Simulation summary

[HSE06 hybrid DFT] germanium (Ge), O-S pair (O_i–S_Ge), at the measured lattice, charge +1, spin 1/2, about C1 symmetry, nucleus: Ge with 4 Ge at 2.44 to 2.45 Å, 3.94 Å from the atom with the most spin (remark: the isotropic part lacks core polarization): isotropic ⁷³Ge hyperfine constant = -20.3 MHz, ⁷³Ge dipolar hyperfine constant T (A∥ = a_iso + 2T) = -1.33 MHz